Simulation summary

formula, case, functional, remark, result
"indium zinc oxide (amorphous, 5 In per 1 Zn)", "In atom (bonded to 5 O at 2.06 to 2.15 Å), defect-free, quenched sample 3", HSE06 on r²SCAN geometries, "such values missed their lab check, which had only other elements; a learned potential made the glass", ¹¹⁵In C_Q 254 MHz
amorphous phase of HfSiO4, "reaction Hf-O + CH3OH → Hf-OCH3 + H-O of one molecule with one Hf-O bond, at one 2.19 Å bond picked as typical, with the attacked Hf bonded to 7 O, and the leaving O to 1 Si and 2 Hf at angles of 87° and 136° to the bond, before the molecule comes", r²SCAN+rVV10, a learned potential made the glass, partial charge of the attacked hafnium from Bader analysis 2.65 e; AIM charge on the departing oxygen atom -1.53 e